Within a search for hops corrected in HSE06 (with a learned potential, which alone relaxed some or all structures), β-sulfuric anhydride (ion: H, by: interstitial, directions: 3) (remark: here with no correction for the supercell's size) is found to have a 3D migration barrier of interstitial H (HSE06) of 0.22 eV.